DFT results

orthorhombic SrCa3Sn2O8 (space group Amm2, no. 38)
functional: RPA@r2SCAN
remark: doubtful: the cell and its end members may not have kept one structure
ΔH_mix relative to Sr2SnO4 (I4/mmm) and Ca2SnO4 (I4/mmm): 4.691 meV per atom